Computed values

When P-4m2 CdZnTe2(100) [zincblende (110)] on F-43m Li2AgSb(100) is calculated with r2SCAN+rVV10 with HSE06 band edges, the valence band offset E$_{v}$(film) − E$_{v}$(substrate) is -0.98 eV and the conduction band offset E$_{c}$(film) − E$_{c}$(substrate) is -0.12 eV. We ran DFT (r2SCAN) on a film of crystalline Zr$_{3}$AlN$_{4}$ on a-ZrO$_{2}$, with 4.5 O/nm² at the interface (remark: a learned potential made the glass) and found that its work function of the metal surface exposed by separating the interface is 5.323 eV. We ran a dielectric-dependent hybrid + SOC on a SrHfO$_{3}$/LaScO$_{3}$ heterostructure on a (001) KNbO$_{3}$ substrate and found that its valence band offset E$_{v}$(first layer) − E$_{v}$(second layer) is -0.540 eV, its calculated E$_{g}$(first layer) is 6.318 eV and its calculated E$_{g}$(second layer) is 6.197 eV. We ran HSE06 + SOC on an InP$_{1-x}$Sb$_{x}$ (x = 0.875)/InSb heterostructure on a (001) InSb substrate (remark: a layer has next to no gap) and found that its conduction band offset E$_{c}$(second layer) − E$_{c}$(first layer) is 0.124 eV, its valence band offset E$_{v}$(first layer) − E$_{v}$(second layer) is -0.008 eV, its calculated E$_{g}$(first layer) is -0.039 eV and its calculated E$_{g}$(second layer) is 0.077 eV.